Q: What does DFT-r2SCAN give for CoGe4Ni3 (space group Pm) (remark: metallic, and in good metals electrons carry most of the heat)?
A: The bulk over shear modulus is 2.10, the longitudinal sound speed is 5.57 km/s, the transverse sound speed is 3.01 km/s, the mean sound speed is 3.36 km/s, the Debye temperature is 423 K and the minimum lattice thermal conductivity is 1.2 W/(m K).